DFT results

MgCs₂Br₄ (I4/mmm, tetragonal) / DFT-PBEsol / elastic modulus C44 3.86 GPa / Hill-averaged Poisson ratio 0.310 / longitudinal acoustic velocity (polycrystalline average) 2.601 km/s / polycrystalline transverse sound velocity 1.366 km/s / Debye temperature from elastic constants 138.1 K
MgPt6Al (P4/mmm) / MACE-MPA-0 (machine-learned potential) / elastic modulus C44 103.9 GPa / Hill-averaged Poisson ratio 0.333 / longitudinal acoustic velocity (polycrystalline average) 4.202 km/s / polycrystalline transverse sound velocity 2.104 km/s / Debye temperature from elastic constants 283.1 K
GaIn₃B₂Sb₆ (P3m1, trigonal) / PET-OMat-S+D3(BJ) (machine-learned potential) / elastic modulus C44 15.50 GPa / Hill-averaged Poisson ratio 0.332 / H_V (empirical estimate) 2.868 GPa / longitudinal acoustic velocity (polycrystalline average) 3.599 km/s / polycrystalline transverse sound velocity 1.806 km/s / Debye temperature from elastic constants 199.3 K
La₂O (P6₃mc, hexagonal) / DFT-PBEsol / elastic modulus C44 7.37 GPa / Hill-averaged Poisson ratio 0.363 / longitudinal acoustic velocity (polycrystalline average) 3.270 km/s / polycrystalline transverse sound velocity 1.518 km/s / Debye temperature from elastic constants 175.1 K
TiRhP (F-43m) / vdW-DF / elastic modulus C44 67.82 GPa / Hill-averaged Poisson ratio 0.343 / longitudinal acoustic velocity (polycrystalline average) 5.904 km/s / polycrystalline transverse sound velocity 2.889 km/s / Debye temperature from elastic constants 378.7 K
HgZn₄S₅ (R3m, rhombohedral) / PET-MAD-S 1.6 (machine-learned potential) / elastic modulus C44 24.34 GPa / Hill-averaged Poisson ratio 0.323 / longitudinal acoustic velocity (polycrystalline average) 4.643 km/s / polycrystalline transverse sound velocity 2.376 km/s / Debye temperature from elastic constants 288.3 K
GaNbZrC (P6̄m2, hexagonal) / PET-MAD-S 1.6 (machine-learned potential) / elastic modulus C44 107.7 GPa / Hill-averaged Poisson ratio 0.242 / longitudinal acoustic velocity (polycrystalline average) 6.228 km/s / polycrystalline transverse sound velocity 3.632 km/s / Debye temperature from elastic constants 479.5 K
ZnPtIrMg (F4̄3m, cubic) / DFT-PBEsol / elastic modulus C44 113.8 GPa / intraband plasma frequency ω_p (isotropic average) 6.481 eV / directionally averaged resistivity–mean free path product 10.82 10⁻¹⁶ Ω m² / Hill-averaged Poisson ratio 0.312 / longitudinal acoustic velocity (polycrystalline average) 4.524 km/s / polycrystalline transverse sound velocity 2.365 km/s
In₃AgAs₂S₂ (P4̄m2, tetragonal) / MACE-MPA-0 (machine-learned potential) / elastic modulus C44 26.80 GPa / Hill-averaged Poisson ratio 0.347 / longitudinal acoustic velocity (polycrystalline average) 3.890 km/s / polycrystalline transverse sound velocity 1.881 km/s / Debye temperature from elastic constants 208.2 K
Mg3Rh2CuIn3 (P-62m) / PET-OMat-S (machine-learned potential) / elastic modulus C44 42.66 GPa / Hill-averaged Poisson ratio 0.316 / longitudinal acoustic velocity (polycrystalline average) 4.319 km/s / polycrystalline transverse sound velocity 2.242 km/s / Debye temperature from elastic constants 284.9 K
SnCuSbTe (R3m, rhombohedral) / PET-MAD-S 1.6 (machine-learned potential) / elastic modulus C44 13.77 GPa / Hill-averaged Poisson ratio 0.327 / longitudinal acoustic velocity (polycrystalline average) 3.452 km/s / polycrystalline transverse sound velocity 1.751 km/s / Debye temperature from elastic constants 187.6 K
TaAs (I4₁md, tetragonal), at p = 4 GPa / DFT-PBEsol / elastic modulus C44 99.39 GPa / Hill-averaged Poisson ratio 0.286 / longitudinal acoustic velocity (polycrystalline average) 5.234 km/s / polycrystalline transverse sound velocity 2.867 km/s / Debye temperature from elastic constants 372.0 K